First-principles data

Compound & Symmetry & Case & Theory & Remark & Result \\
\hline
Mg4IrCu & P4/mmm & neutral C interstitial, 24-atom cell & r2SCAN+SOC & - & density of states within about 0.4 eV of the Fermi energy 0.280 states/eV per atom \\
NbV2Sn2S10 & P-3m1 & Bi at the Sn position (Bi(Sn)), 1/6 substitution & r2SCAN+D3(BJ) & - & cell parameter a 3.487 Å; lattice parameter c 28.99 Å; average distance from the impurity site to the 6 nearest atoms 2.646 Å; change in average atomic volume 1.135 % \\
CsClF2 (010) & Pnnm & 7.6 Å thick film & SCAN+rVV10 & - & VBM depth below vacuum 7.18 eV \\
Rb2GeF6 & P63mc & neutral Ge vacancy, 36-atom cell, from the pure elements & PBEsol & doubtful: the cell, or its vacuum, may be too small for this result & E_form 14.99 eV \\
Ag8Cu & P-31m & (0001) surface, 20.8 Å film & LDA & - & density of states within about 0.2 eV of the Fermi energy 0.288 states/eV per atom \\
Mg2NiAg (110) & P4/mmm & 15.2 Å thick film & HSE06 & - & density of states within about 0.2 eV of the Fermi energy 0.386 states/eV per atom \\
Cu2TeBr6 & R-3 & sheet, 2 monolayers & HSE06+D3 & - & VBM depth below vacuum 6.73 eV \\
Ba2Au6Ge3 & P-62m & (10-10) surface, 6.8 Å film & PBEsol & - & density of states within about 0.2 eV of the Fermi energy 0.672 states/eV per atom \\
HfV3In2C2 & P3m1 & Mo at the vanadium position (Mo(V)) (site 3 of 3), 1/12 substitution & r2SCAN+SOC & - & substitutional energy 0.60 eV \\
RuRh2Ga3 (10-10) & P-3m1 & 7.3 Å thick film & SevenNet-l3i5 (machine-learned potential) & - & surface energy γ 1.73 J/m² \\
TiCo2Pt & P4_2/mmc & neutral Pt on the Ti site (Pt(Ti)), 32 atoms/cell & PBEsol & - & avg. 1NN radial relaxation around the defect (+ outward, − inward) -0.002 Å; greatest distance moved by any host atom 0.045 Å \\
W2SSeTe2 & P3m1 & neutral Se-site vacancy (V(Se)), 24 atoms/cell & HSE06 & - & calculated energy of the lowest unoccupied state relative to the highest occupied state 0.144 eV \\
LaPtAuSi2 (100) & P4/nmm & 10.8 Å thick film & r2SCAN & - & surface energy γ 1.35 J/m² \\
beta-PbO & Pbcm & Ta substituting for Pb, 1 in 16 & HSE06 & doubtful: it includes the strain energy of another functional's geometry & substitutional energy -0.76 eV \\
VSn2PtS8 & Cm & sheet, 2 monolayers & HSE06+D3(BJ) & doubtful: this k-mesh is coarse for a metal & VBM depth below vacuum 6.72 eV \\
Ta3TiRu4Ni4Pt4 & Immm & - & MACE-MPA-0 (machine-learned potential) & - & volume 14.3 A^3/atom \\
magnesium orthovanadate (Mg3V2O8) & R-3m & - & SevenNet-0 (machine-learned potential) & - & volume 11.4 A^3/atom \\
CdSnZn2O4 & Pm & - & r2SCAN+D3(BJ) & - & cell parameter a 4.819 Å; unit-cell edge length b 3.343 Å; lattice parameter c 7.218 Å \\
Ni2CuIn2 & P-3m1 & (10-10) surface, 7.1 Å film & LDA & - & work function φ 4.64 eV \\
YPt6B2 & P6/mmm & neutral B-site vacancy (V(B)), 54-atom supercell, elemental reference states & PET-OMat-S (machine-learned potential) & - & E_form 1.47 eV \\
SrNiAgGe & P4/nmm & - & PET-OMat-S (machine-learned potential) & - & minimum optical phonon frequency ω_min at the Γ point (imaginary modes negative) 41.40 cm⁻¹ \\
HfPo & P63/mmc & (11-20) surface, 7.4 Å film & r2SCAN & - & calculated E_g 0.00 eV \\
Ti8Ir2Ga & C2/m & (110) surface, 8.2 Å film & LDA & doubtful: it includes the strain energy of another functional's geometry & surface energy γ 2.25 J/m² \\
AlB2-type CrB2 & P6/mmm & Rh substituting for Cr, 1 in 8 & HSE06 & - & density of states within about 0.4 eV of the Fermi energy 0.189 states/eV per atom; DOS spin polarization near E_F 1.56 %; M_tot per cell 17.26 μB; largest local magnetic moment (spin contribution) 2.588 μB \\